Calculated properties

Calculations on Cs2Eu2AsSb (P4mm) with r2SCAN yield a formation energy per atom of -0.99 eV per atom.

With MS-B86bl, we obtain for cubic intermetallic ScTaMoIr (#216) a formation energy per atom of -0.41 eV per atom.

Calculations on SnGe4Si7 (Cm) with PBEsol yield a formation energy per atom of 0.07 eV per atom.

Calculations on monoclinic Au2GaSe3 (gold gallium selenide) (#9) with N12 yield a formation energy per atom of -0.13 eV per atom.